amorphous In-Zn oxide (In:Zn = 1:1), In atom (with a share of the trapped electrons; neighbours O at 2.12, 2.22, 2.29 and 2.38 Å; nearest metal Zn at 2.84 Å; 1.95 Å from the defect) at an O vacancy with one H 3.6 Å away (charge -1; as H on metal; the missing O was bonded to 1 In and 3 Zn; the metals nearest to the vacant site are In at 2.0 Å, Zn at 2.1 Å, In at 2.4 Å, In at 2.6 Å and Zn at 3.1 Å) / LAK on r2SCAN geometries (remark: such values missed their lab check, which had only other elements; a learned potential made the glass; it may ionize in a larger cell; metals trap two of the electrons, and in HSE06 such forms are almost never as stable as charge +1) / quadrupole coupling constant C_Q of ¹¹⁵In: -242 MHz / asymmetry parameter of the nuclear quadrupole interaction: 0.43
amorphous In-Ga-Zn-O (In:Ga:Zn = 3:1:2), In atom (bonded to 4 O; to 5 O without the defect; 2.46 Å from the defect) at an O vacancy with one H 3.3 Å away (charge -1; as H on metal; the missing O was bonded to 3 In and 1 Zn; the metals nearest to the vacant site are In at 1.7 Å, In at 2.1 Å, In at 2.5 Å, In at 2.7 Å and Zn at 3.7 Å) / LAK on r2SCAN geometries (remark: such values missed their lab check, which had only other elements; a learned potential made the glass; it may ionize in a larger cell; metals trap two of the electrons, and in HSE06 such forms are almost never as stable as charge +1) / quadrupole coupling constant C_Q of ¹¹⁵In: -290 MHz
amorphous In-Ga-Zn-O (In:Ga:Zn = 4:2:3), In atom (bonded to 5 O; to 6 O without the defect; 2.57 Å from the defect) at an O vacancy holding one H (charge -1; as H on metal; the missing O was bonded to 1 In, 1 Ga and 1 Zn; nearest metals Ga at 1.8 Å, Zn at 2.5 Å, In at 2.6 Å, Zn at 3.0 Å and In at 3.5 Å) / HSE06 on r2SCAN geometries (remark: such values missed their lab check, which had only other elements; a learned potential made the glass; it may ionize in a larger cell; metals trap two of the electrons, and in HSE06 such forms are almost never as stable as charge +1) / quadrupole coupling constant C_Q of ¹¹⁵In: -197 MHz
amorphous In-Ga-Zn-O (In:Ga:Zn = 3:2:1), In atom (bonded to 6 O; 3.59 Å from the defect) at an O vacancy (charge 0; the missing O was bonded to 1 In, 2 Ga and 1 Zn; nearest metals Ga at 1.8 Å, In at 1.8 Å, Zn at 2.5 Å, Ga at 2.5 Å and Ga at 3.5 Å) / HSE06 on r2SCAN geometries (remark: such values missed their lab check, which had only other elements; a learned potential made the glass) / quadrupole coupling constant C_Q of ¹¹⁵In: 145 MHz
amorphous InGaO_x (In/Ga = 1/2), In atom (bonded to 6 O; 3.26 Å from the defect) at interstitial H (charge +1; as a hydroxyl; nearest metals Ga at 2.4 Å, Ga at 2.5 Å, In at 2.6 Å, Ga at 2.9 Å and In at 3.3 Å) / r²SCAN (remark: such values missed their lab check, which had only other elements; a learned potential made the glass; includes a lasting rearrangement of the glass) / quadrupole coupling constant C_Q of ¹¹⁵In: 159 MHz / asymmetry parameter of the nuclear quadrupole interaction: 0.86
amorphous In-Ga oxide (In:Ga = 2:1), In atom (bonded to 7 O; 3.90 Å from the defect) at an O vacancy (charge 0; the missing O was bonded to 4 In; nearest metals In at 1.8 Å, In at 1.9 Å, In at 2.4 Å, In at 2.5 Å and Ga at 3.5 Å) / r²SCAN (remark: such values missed their lab check, which had only other elements; a learned potential made the glass) / quadrupole coupling constant C_Q of ¹¹⁵In: -243 MHz / asymmetry parameter of the nuclear quadrupole interaction: 0.72
In₂O₃ in the amorphous state, In atom (bonded to 7 O; to 6 O without the defect; 2.87 Å from the defect) at interstitial H (charge -1; as a hydroxyl; nearest metals In at 2.5 Å, In at 2.7 Å, In at 2.9 Å, In at 2.9 Å and In at 3.1 Å) / HSE06 on r2SCAN geometries (remark: such values missed their lab check, which had only other elements; a learned potential made the glass; the structure isn't a minimum in HSE06; it may ionize in a larger cell; metals trap two of the electrons, and in HSE06 such forms are almost never as stable as charge +1) / quadrupole coupling constant C_Q of ¹¹⁵In: -203 MHz
amorphous In-Ga-Zn-O (In:Ga:Zn = 3:1:1), In atom (bonded to 6 O; 3.50 Å from the defect) at an O vacancy (charge 0; the missing O was bonded to 1 In and 2 Ga; nearest metals In at 1.4 Å, Ga at 1.8 Å, Ga at 2.3 Å, In at 3.5 Å and In at 3.5 Å) / HSE06 on r2SCAN geometries (remark: such values missed their lab check, which had only other elements; a learned potential made the glass; it may ionize in a larger cell) / quadrupole coupling constant C_Q of ¹¹⁵In: -258 MHz
amorphous In-Ga-Zn-O (In:Ga:Zn = 5:1:3), In atom (bonded to 5 O; 3.93 Å from the defect) at an O vacancy (charge +2; the missing O was bonded to 2 In and 2 Zn; nearest metals Zn at 1.8 Å, Zn at 2.0 Å, In at 2.4 Å, In at 2.4 Å and Ga at 3.1 Å) / r²SCAN (remark: such values missed their lab check, which had only other elements; a learned potential made the glass; includes a lasting rearrangement of the glass) / quadrupole coupling constant C_Q of ¹¹⁵In: 185 MHz / asymmetry parameter of the nuclear quadrupole interaction: 0.39
amorphous In-Ga oxide (In:Ga = 3:1), In atom (bonded to 5 O; 3.70 Å from the defect) at an O vacancy (charge +2; the missing O was bonded to 4 In; nearest metals In at 2.1 Å, In at 2.2 Å, In at 2.4 Å, In at 2.6 Å and In at 3.5 Å) / LAK on r2SCAN geometries (remark: such values missed their lab check, which had only other elements; a learned potential made the glass; the structure isn't a minimum in HSE06) / quadrupole coupling constant C_Q of ¹¹⁵In: 282 MHz
amorphous In-Ga-Zn-O (In:Ga:Zn = 1:3:6), In atom (bonded to 5 O; 3.54 Å from the defect) at an O vacancy (charge 0; the missing O was bonded to 1 Ga and 3 Zn; nearest metals Ga at 1.4 Å, Zn at 1.7 Å, Zn at 1.8 Å, Zn at 2.5 Å and Zn at 3.5 Å) / HSE06 on r2SCAN geometries (remark: such values missed their lab check, which had only other elements; a learned potential made the glass; the sign means little, as η is near 1) / quadrupole coupling constant C_Q of ¹¹⁵In: 150 MHz
amorphous In-Zn oxide (In:Zn = 1:2), In atom (bonded to 6 O; 3.31 Å from the defect) at interstitial H (charge -1; as a hydroxyl; nearest metals Zn at 2.2 Å, In at 2.5 Å, Zn at 2.5 Å, Zn at 2.6 Å and Zn at 2.7 Å) / HSE06 on r2SCAN geometries (remark: such values missed their lab check, which had only other elements; a learned potential made the glass; it may ionize in a larger cell; metals trap two of the electrons, and in HSE06 such forms are almost never as stable as charge +1; includes a lasting rearrangement of the glass) / quadrupole coupling constant C_Q of ¹¹⁵In: -103 MHz
amorphous InZnO_x (In/Zn = 5/1), In atom (bonded to 5 O at 2.07 to 2.28 Å) (the higher in coupling of 2 such), non-defective cell, melt-quench realization 6 / LAK on r2SCAN geometries (remark: such values missed their lab check, which had only other elements; a learned potential made the glass) / quadrupole coupling constant C_Q of ¹¹⁵In: -124 MHz
amorphous In-Ga-Zn-O (In:Ga:Zn = 2:1:3), In atom (bonded to 5 O; 2.91 Å from the defect) at interstitial H (charge +1; as a hydroxyl; nearest metals Ga at 2.5 Å, In at 2.5 Å, Ga at 2.8 Å, Zn at 2.9 Å and In at 2.9 Å) / r²SCAN (remark: such values missed their lab check, which had only other elements; a learned potential made the glass; the sign means little, as η is near 1) / quadrupole coupling constant C_Q of ¹¹⁵In: 279 MHz / asymmetry parameter of the nuclear quadrupole interaction: 0.90
amorphous In-Zn oxide (In:Zn = 2:1), In atom (bonded to 6 O; 2.90 Å from the defect) at interstitial H (charge +1; as a hydroxyl; nearest metals In at 2.6 Å, In at 2.7 Å, In at 2.7 Å, Zn at 2.8 Å and In at 2.9 Å) / HSE06 on r2SCAN geometries (remark: such values missed their lab check, which had only other elements; a learned potential made the glass; includes a lasting rearrangement of the glass) / quadrupole coupling constant C_Q of ¹¹⁵In: -88 MHz
amorphous In-Ga oxide (In:Ga = 1:1), In atom (bonded to 6 O; to 7 O without the defect; 2.26 Å from the defect) at an O vacancy holding one H (charge +1; as H on metal; the missing O was bonded to 2 In and 2 Ga; nearest metals Ga at 1.6 Å, In at 2.2 Å, In at 2.3 Å, Ga at 2.6 Å and Ga at 3.6 Å) / r²SCAN (remark: such values missed their lab check, which had only other elements; a learned potential made the glass) / quadrupole coupling constant C_Q of ¹¹⁵In: -94 MHz / asymmetry parameter of the nuclear quadrupole interaction: 0.25
amorphous In-Ga-Zn oxide (In:Ga:Zn = 10:1:1), In atom (bonded to 5 O; to 6 O without the defect; 2.53 Å from the defect) at an O vacancy (charge +2; the missing O was bonded to 4 In; nearest metals In at 2.3 Å, In at 2.5 Å, In at 2.5 Å, In at 3.1 Å and In at 3.6 Å) / LAK on r2SCAN geometries (remark: such values missed their lab check, which had only other elements; a learned potential made the glass; the sign means little, as η is near 1) / quadrupole coupling constant C_Q of ¹¹⁵In: 201 MHz
amorphous In-Ga-Zn-O (In:Ga:Zn = 2:3:1), In atom (bonded to 6 O; 2.94 Å from the defect) at an O vacancy with one H 4.2 Å away (charge -1; as H on metal; the missing O was bonded to 2 In and 2 Ga; the metals nearest to the vacant site are In at 1.6 Å, Zn at 1.8 Å, Ga at 1.9 Å, Ga at 3.1 Å and Ga at 3.6 Å) / HSE06 on r2SCAN geometries (remark: such values missed their lab check, which had only other elements; a learned potential made the glass; it may ionize in a larger cell; metals trap two of the electrons, and in HSE06 such forms are almost never as stable as charge +1) / quadrupole coupling constant C_Q of ¹¹⁵In: 153 MHz
amorphous In-Ga-Zn-O (In:Ga:Zn = 2:1:2), In atom (bonded to 6 O at 2.14 to 2.21 Å), non-defective cell, melt-quench realization 6 / LAK on r2SCAN geometries (remark: such values missed their lab check, which had only other elements; a learned potential made the glass) / quadrupole coupling constant C_Q of ¹¹⁵In: -102 MHz
amorphous In-Ga-Zn-O (In:Ga:Zn = 4:1:1), In atom (bonded to 6 O; 3.84 Å from the defect) at an O vacancy (charge +2; the missing O was bonded to 2 In and 1 Ga; nearest metals In at 2.3 Å, Ga at 2.6 Å, In at 2.8 Å, Zn at 3.0 Å and In at 3.8 Å) / LAK on r2SCAN geometries (remark: such values missed their lab check, which had only other elements; a learned potential made the glass; the sign means little, as η is near 1) / quadrupole coupling constant C_Q of ¹¹⁵In: -133 MHz
amorphous In-Ga-Zn-O (In:Ga:Zn = 1:4:1), In atom (with a share of the trapped electrons; neighbours O at 2.10, 2.14, 2.25, 2.34 and 2.59 Å; nearest metal Ga at 2.91 Å; 1.86 Å from the defect) at an O vacancy with one H 2.6 Å away (charge -1; as H on metal; the missing O was bonded to 1 In and 2 Ga; the metals nearest to the vacant site are Ga at 1.4 Å, In at 1.9 Å, Ga at 2.1 Å, Zn at 3.1 Å and Ga at 3.4 Å) / LAK on r2SCAN geometries (remark: such values missed their lab check, which had only other elements; a learned potential made the glass; metals trap two of the electrons, and in HSE06 such forms are almost never as stable as charge +1) / quadrupole coupling constant C_Q of ¹¹⁵In: -191 MHz / asymmetry parameter of the nuclear quadrupole interaction: 0.49
amorphous InGaO_x (In/Ga = 1/5), In atom (bonded to 6 O; 3.44 Å from the defect) at interstitial H (charge +1; as a hydroxyl; nearest metals Ga at 2.4 Å, Ga at 2.6 Å, Ga at 2.9 Å, Ga at 2.9 Å and In at 3.1 Å) / HSE06 on r2SCAN geometries (remark: such values missed their lab check, which had only other elements; a learned potential made the glass; includes a lasting rearrangement of the glass) / quadrupole coupling constant C_Q of ¹¹⁵In: -161 MHz
amorphous In-Ga-Zn-O (In:Ga:Zn = 1:2:1), In atom (bonded to 6 O; 3.63 Å from the defect) at interstitial H (charge -1; as H on metal; nearest metals Zn at 1.6 Å, Ga at 1.8 Å, Ga at 2.6 Å, Ga at 3.2 Å and In at 3.2 Å) / r²SCAN (remark: such values missed their lab check, which had only other elements; a learned potential made the glass; usually not the lowest form at this charge; includes a lasting rearrangement of the glass) / quadrupole coupling constant C_Q of ¹¹⁵In: 287 MHz / asymmetry parameter of the nuclear quadrupole interaction: 0.58
amorphous InZnO_x (In/Zn = 1/5), In atom (bonded to 5 O; 2.85 Å from the defect) at an O vacancy holding two H (charge +2; as one H on metal and a hydroxyl; the missing O was bonded to 2 In and 2 Zn; nearest metals Zn at 1.9 Å, Zn at 1.9 Å, In at 2.6 Å, In at 2.9 Å and Zn at 3.3 Å) / r²SCAN (remark: such values missed their lab check, which had only other elements; a learned potential made the glass) / quadrupole coupling constant C_Q of ¹¹⁵In: 251 MHz / asymmetry parameter of the nuclear quadrupole interaction: 0.26
amorphous In-Ga-Zn-O (In:Ga:Zn = 1:3:2), In atom (bonded to 5 O and 1 H; to 6 O without the defect; 2.03 Å from the defect) at an O vacancy holding one H (charge +1; as H on metal; the missing O was bonded to 2 In, 1 Ga and 1 Zn; nearest metals In at 2.0 Å, Zn at 2.1 Å, In at 2.4 Å, Ga at 3.0 Å and Ga at 3.3 Å) / HSE06 on r2SCAN geometries (remark: such values missed their lab check, which had only other elements; a learned potential made the glass) / quadrupole coupling constant C_Q of ¹¹⁵In: 158 MHz